Calculated properties

Compound & Space group & Functional & Mixing enthalpy with respect to Pmm2 InGa$_{3}$PAs$_{3}$ and Pmm2 InGa$_{3}$PSb$_{3}$ [meV per atom] \\
\hline
AsGa$_{3}$InPSb$_{2}$ & Pmm2 & DFT-LDA & 30.88 \\